| compound | system | functional | remark | Ec,int from the path's maximum slope, forward direction [MV/cm] | intrinsic coercive field for backward switching, from the steepest slope of the energy path [MV/cm] |
|---|---|---|---|---|---|
| ZrO2 (polar orthorhombic Pca2₁) doped with Sr on 3.12% of the cation sublattice and charge-balanced by vacancies on 1.56% of O sites | ε = -3% (biaxial), (001) film, Zr31SrO63 SQS supercell, uniform P reversal along the tetragonal-mediated path | r2SCAN+rVV10 | this method missed its lab check; real films switch at far lower fields | 9.2 | 7.2 |
| HfO2:Ti (Pca2₁, Ti on 6.25% of cation sites) | (001) film with εxx = εyy = -2% in the film plane, one Hf30Ti2O64 SQS supercell, homogeneous reversal via space group Pbcm, O atoms traversing the cation planes | LDA | the same calculation in r2SCAN+rVV10 missed its lab check; real films switch at far lower fields | 20.7 | 20.5 |
| wurtzite AlN with Y on 25% of the cation sites | stress-free, one quasi-random Al36Y12N48 cell, uniform polarization reversal through the layered hexagonal structure | r2SCAN | the same calculation in r2SCAN+rVV10 missed its lab check; real films switch at far lower fields | 28.2 | 25.7 |
| Nb- and N-doped o-HfO2 (Pca2₁), Nb on 12.5% of cation sites and N on 6.25% of anion sites | stress-free, one Hf28Nb4O60N4 SQS, homogeneous ferroelectric reversal, oxygen shifting across the cation planes via the Pbcm phase | LDA | the same calculation in r2SCAN+rVV10 missed its lab check; real films switch at far lower fields | 18.8 | 18.3 |
| wurtzite GaN doped with 41.7% In on the cation sites | zero pressure, single Ga28In20N48 SQS realization, uniform (no nucleation or domain walls) switching through the layered hexagonal structure | PBEsol | the same calculation in r2SCAN+rVV10 missed its lab check; real films switch at far lower fields | 34.8 | 35.0 |
| ZrO2 (polar orthorhombic Pca2₁) doped with Y on 6.25% of the cation sublattice and charge-balanced by vacancies on 1.56% of O sites | ε = +2% (biaxial), (111) film, Zr30Y2O63 SQS supercell, uniform P reversal along the tetragonal-mediated path | r2SCAN | the same calculation in r2SCAN+rVV10 missed its lab check; the tetragonal structure is distorted; real films switch at far lower fields | 7.4 | 3.5 |
| Hf0.5Zr0.5O2 (polar orthorhombic Pca2₁) doped with Gd on 6.25% of the cation sublattice and charge-balanced by vacancies on 1.56% of O sites | (111) film with εxx = εyy = +3% in the film plane, one Hf15Zr15Gd2O63 SQS supercell, homogeneous reversal via space group Pbcm, O atoms traversing the cation planes | r2SCAN+rVV10 | this method missed its lab check; real films switch at far lower fields | 18.9 | 17.1 |
| polar orthorhombic (Pca21) Hf0.5Zr0.5O2 with Si on 6.25% of the cation sites | (001) film at -2% biaxial strain, one quasi-random Hf15Zr15Si2O64 cell, uniform polarization reversal through the tetragonal structure | LDA | the same calculation in r2SCAN+rVV10 missed its lab check; real films switch at far lower fields | 15.0 | 11.8 |